DFT results

O-site N dopant in amorphous InGaZnO (In/Ga/Zn = 1/2/1), at an O site originally bonded to Ga at 1.84 Å, Ga at 1.87 Å, Zn at 2.33 Å by HSE06 (remark: a learned potential made the glass; not checked against measurements, and a related check on crystals missed; the RPA puts such levels lower in energy; one site in one model) → transition level ε(−1/+1) measured down from the CBM 0.90 eV
V_O defect in amorphous InGaZnO₄ with a low density of 5.24 g/cm³, mean over samples by r²SCAN (remark: a learned potential made the glass; not checked against measurements; the RPA puts such levels lower in energy) → energy separation E_C − E_T for the +2/0 transition between the lowest-energy sites of the two charge states -0.22 eV
interstitial O in amorphous In-Ga-Zn oxide (In:Ga:Zn = 4:2:3), at a site where it rests at charge 0 as a peroxide ion, with O bonded to Ga at 1.89 Å, Zn at 2.09 Å, and O bonded to Ga at 2.05 Å, Zn at 2.25 Å, In at 2.40 Å by HISS (remark: a learned potential made the glass; not checked against measurements, and a related check on crystals missed; a single hole may be bound too weakly; one site in one model) → transition level ε(−1/0) measured down from the CBM 0.21 eV, transition level ε(−2/−1) measured down from the CBM 1.90 eV, transition level ε(−1/0) measured from the VBM 2.94 eV, transition level ε(−2/−1) measured from the VBM 1.25 eV
F on O's site in amorphous Ga-Zn oxide (Ga:Zn = 1:2), at an O site originally bonded to Ga at 1.92 Å, Zn at 1.96 Å, Zn at 1.99 Å, Zn at 2.09 Å by HSE06 (relaxed in HSE06) (remark: a learned potential made the glass; not checked against measurements; one site in one model; the ion has left its site, so it's more like an interstitial near a neutral vacancy; includes a lasting rearrangement of the glass) → transition level ε(−1/+1) measured down from the CBM -0.07 eV
O_i defect in amorphous In-Ga-Zn oxide, cation ratio In:Ga:Zn = 5:1:3, at a site where it rests at charge 0 as a peroxide ion, with O bonded to Zn at 2.02 Å, Zn at 2.10 Å, In at 2.23 Å, and O bonded to Zn at 2.00 Å, In at 2.31 Å by HSE06 (remark: a learned potential made the glass; not checked against measurements, and a related check on crystals missed; the RPA puts such levels lower in energy; one site in one model) → transition level ε(−2/0) measured down from the CBM 0.85 eV
O_i defect in amorphous In-Ga-Zn oxide, cation ratio In:Ga:Zn = 3:1:1, at a site where it rests at charge 0 as a peroxide ion, with O bonded to In at 2.19 Å, In at 2.25 Å, and O bonded to Zn at 2.05 Å, In at 2.23 Å by HISS (remark: a learned potential made the glass; not checked against measurements, and a related check on crystals missed; one site in one model; includes a lasting rearrangement of the glass) → transition level ε(−2/0) measured down from the CBM 1.04 eV, transition level ε(−2/0) measured from the VBM 2.04 eV
an O vacancy in amorphous In-Ga-Zn oxide (In:Ga:Zn = 10:1:1), 177-atom sample no. 1 by r²SCAN (remark: a learned potential made the glass; not checked against measurements; the RPA puts such levels lower in energy; the neutral vacancy may ionise in a larger cell) → energy separation E_C − E_T for the +2/0 transition between the lowest-energy sites of the two charge states -0.64 eV
+2 charge state of a peroxide created by self-trapping of holes in a-Ga-Zn-O (Ga-to-Zn ratio of 5 to 1), on atoms within a few Å of an O site at the top of the valence band, originally bonded to Ga at 1.88 Å, Ga at 1.91 Å, Zn at 1.92 Å by HSE06 (remark: a learned potential made the glass; not checked against measurements, and a related check on crystals missed; one site in one model) → transition level ε(0/+2) measured down from the CBM 2.60 eV, transition level ε(0/+2) measured from the VBM 0.73 eV
N on O's site in amorphous In-Ga-Zn oxide (In:Ga:Zn = 2:3:1), at an O site originally bonded to Ga at 1.81 Å, Ga at 1.87 Å, In at 2.25 Å by DD-PBE0 (remark: a learned potential made the glass; not checked against measurements, and a related check on crystals missed; a single hole may be bound too weakly; one site in one model) → transition level ε(0/+1) measured down from the CBM 1.43 eV, transition level ε(−1/0) measured down from the CBM 1.78 eV, transition level ε(0/+1) measured from the VBM 2.18 eV, transition level ε(−1/0) measured from the VBM 1.83 eV
O-site N dopant in amorphous InGaZnO (In/Ga/Zn = 2/1/3), at an O site originally bonded to Zn at 1.88 Å, Zn at 1.92 Å, In at 2.04 Å by DD-PBE0 (remark: a learned potential made the glass; not checked against measurements, and a related check on crystals missed; one site in one model; includes a lasting rearrangement of the glass) → transition level ε(−1/+1) measured down from the CBM 0.33 eV, transition level ε(−1/+1) measured from the VBM 2.72 eV
amorphous indium gallium oxide (In:Ga = 2:1 in atomic ratio) with interstitial oxygen, at a site where it rests at charge 0 as a peroxide ion, with O bonded to Ga at 1.88 Å, In at 2.39 Å, and O bonded to Ga at 1.90 Å, In at 2.23 Å by HSE06 (relaxed in HSE06) (remark: a learned potential made the glass; not checked against measurements, and a related check on crystals missed; one site in one model; a lower form of another sort isn't counted) → transition level ε(−1/0) measured down from the CBM 0.16 eV, transition level ε(−2/−1) measured down from the CBM 1.38 eV, transition level ε(−1/0) measured from the VBM 2.03 eV, transition level ε(−2/−1) measured from the VBM 0.81 eV
H_i defect in amorphous In-Ga-Zn oxide, cation ratio In:Ga:Zn = 3:2:1, mean over sites by DD-PBE0 (remark: a learned potential made the glass; not checked against measurements) → E_CBM − ε(+1/-1) (hydride only for q = -1) -0.65 eV
+2 charge state of a peroxide created by self-trapping of holes in a-In-Zn-O (In-to-Zn ratio of 1 to 5), on atoms within a few Å of an O site at the top of the valence band, originally bonded to Zn at 1.93 Å, Zn at 1.94 Å, Zn at 1.97 Å, Zn at 2.49 Å by HISS (remark: a learned potential made the glass; not checked against measurements, and a related check on crystals missed; one site in one model) → transition level ε(0/+2) measured down from the CBM 1.64 eV, transition level ε(0/+2) measured from the VBM 1.23 eV
N on O's site in amorphous In-Ga-Zn oxide (In:Ga:Zn = 3:1:2), at an O site originally bonded to In at 2.03 Å, In at 2.05 Å, In at 2.08 Å by HSE06 (relaxed in HSE06) (remark: a learned potential made the glass; not checked against measurements, and a related check on crystals missed; one site in one model) → transition level ε(0/+1) measured down from the CBM 1.67 eV, transition level ε(−1/0) measured down from the CBM 0.20 eV, transition level ε(−1/+1) measured from the VBM 1.35 eV, transition level ε(0/+1) measured from the VBM 0.62 eV, transition level ε(−1/0) measured from the VBM 2.09 eV
N on O's site in amorphous In-Ga-Zn oxide (In:Ga:Zn = 1:4:1), at an O site originally bonded to Ga at 1.91 Å, Zn at 1.92 Å, In at 2.44 Å by r²SCAN (remark: a learned potential made the glass; not checked against measurements, and a related check on crystals missed; a single hole may be bound too weakly; one site in one model) → transition level ε(0/+1) measured down from the CBM 0.99 eV, transition level ε(−1/0) measured down from the CBM 0.73 eV, transition level ε(0/+1) measured from the VBM 0.99 eV, transition level ε(−1/0) measured from the VBM 1.25 eV
substitutional F on the O site in amorphous In-Ga-O (In:Ga = 1:1), at an O site originally bonded to Ga at 1.85 Å, Ga at 1.88 Å, Ga at 2.04 Å by DD-PBE0 (remark: a learned potential made the glass; not checked against measurements; one site in one model; includes a lasting rearrangement of the glass) → transition level ε(−1/+1) measured down from the CBM -0.98 eV
amorphous indium zinc oxide (In:Zn = 2:1 in atomic ratio) with interstitial oxygen, mean over sites by DD-PBE0 (remark: a learned potential made the glass; not checked against measurements, and a related check on crystals missed) → transition level ε(−2/0) measured down from the CBM 0.84 eV, transition level ε(−2/0) measured from the VBM 1.73 eV
substitutional N on the O site in amorphous Ga-Zn-O (Ga:Zn = 1:5), mean over sites by HSE06 (relaxed in HSE06) (remark: a learned potential made the glass; not checked against measurements, and a related check on crystals missed) → transition level ε(0/+1) measured down from the CBM 1.25 eV, transition level ε(−1/0) measured down from the CBM 0.96 eV, transition level ε(−1/+1) measured from the VBM 1.45 eV, transition level ε(0/+1) measured from the VBM 1.30 eV, transition level ε(−1/0) measured from the VBM 1.60 eV
O-site Cl dopant in amorphous InGaZnO (In/Ga/Zn = 1/3/6), at an O site originally bonded to Ga at 1.83 Å, Zn at 1.94 Å, Zn at 1.94 Å, Zn at 2.40 Å by DD-PBE0 (remark: a learned potential made the glass; not checked against measurements; one site in one model; includes a lasting rearrangement of the glass) → transition level ε(−1/+1) measured down from the CBM -0.26 eV
substitutional F on the O site in amorphous Ga-Zn-O (Ga:Zn = 2:1), at an O site originally bonded to Ga at 1.85 Å, Ga at 1.90 Å, Ga at 1.90 Å by DD-PBE0 (remark: a learned potential made the glass; not checked against measurements; one site in one model) → transition level ε(−1/+1) measured down from the CBM 0.45 eV
substitutional N on the O site in amorphous Ga-Zn-O (Ga:Zn = 1:1), at an O site originally bonded to Ga at 1.80 Å, Ga at 1.83 Å, Zn at 1.95 Å by HSE06 (remark: a learned potential made the glass; not checked against measurements, and a related check on crystals missed; the RPA puts such levels lower in energy; one site in one model) → transition level ε(−1/+1) measured down from the CBM 1.09 eV
interstitial oxygen in amorphous In₂O₃, at a site where it rests at charge 0 as a peroxide ion, with O bonded to In at 2.15 Å, In at 2.40 Å, and O bonded to In at 2.20 Å, In at 2.23 Å, In at 2.26 Å by r²SCAN (remark: a learned potential made the glass; not checked against measurements, and a related check on crystals missed; the RPA puts such levels lower in energy; one site in one model) → transition level ε(−2/0) measured down from the CBM 0.42 eV
N on O's site in amorphous In-Zn oxide (In:Zn = 1:1), mean over sites by r²SCAN (remark: a learned potential made the glass; not checked against measurements, and a related check on crystals missed; the RPA puts such levels lower in energy) → transition level ε(−1/+1) measured down from the CBM 0.33 eV
substitutional Pb on the B site (Pb_B) in freestanding monolayer h-BN by dielectric-dependent range-separated hybrid r2SCAN (remark: the conduction band edge is a weakly bound state; such values missed their lab check) → transition level ε(0/+1) measured down from the CBM 6.56 eV, transition level ε(−1/0) measured down from the CBM 4.42 eV